Computed values

## CH3CsN2O (space group P212121)
r²SCAN+rVV10 results
enthalpy of formation: -0.75 eV/atom

## Li2Cu5Si4O14 (space group P-1)
r2SCAN results
enthalpy of formation: -2.01 eV/atom

## K2ScUS4 (space group P2/m)
r2SCAN results
enthalpy of formation: -1.90 eV/atom

## Sc3Ir6Si5 (space group Pmmn)
r2SCAN results
enthalpy of formation: -1.06 eV/atom

## SrTeSe2 (space group Pmn21)
r²SCAN+rVV10 results
enthalpy of formation: -1.15 eV/atom

## CsHoMnCl6 (space group P312)
r²SCAN+U+rVV10 results
enthalpy of formation: -2.24 eV/atom

## HfTi2Ga4 (space group I4/mmm)
r2SCAN results
enthalpy of formation: -0.53 eV/atom

## NiPd6Au5 (space group Immm)
r2SCAN results
enthalpy of formation: -0.06 eV/atom

## Ta3W2Mo3 (space group Immm)
r2SCAN results
enthalpy of formation: -0.18 eV/atom

## CsYVCl6 (space group P312)
r²SCAN+U+rVV10 results
enthalpy of formation: -2.22 eV/atom

## U2Co2In (space group P4/mbm)
r2SCAN results
enthalpy of formation: -0.07 eV/atom

## Sc3Mg4Pd4 (space group Immm)
r2SCAN results
enthalpy of formation: -0.60 eV/atom

## Mn2Fe2Co2GaAl (space group P-4m2)
r2SCAN results
enthalpy of formation: -0.12 eV/atom

## MoCrRh4 (space group Amm2)
r2SCAN results
enthalpy of formation: -0.17 eV/atom

## RaZr2F10 (space group C2/c)
r2SCAN results
enthalpy of formation: -4.10 eV/atom

## CaTi3Bi4 (space group Fmmm)
r2SCAN results
enthalpy of formation: -0.47 eV/atom